First-principles data

- NiSi (Pnma), structure type: MnP, cell edges: b < a < c, loading: [100] compression, stress state: uniaxial: r2SCAN meta-GGA (remark: not checked against measurements; not well converged with the k-mesh, so an early peak may not be real) ideal strength in compression (first peak of true stress vs. strain) 32.5 GPa, compressive engineering strain at peak stress 12.5 %, ideal strength to Young's modulus ratio 0.178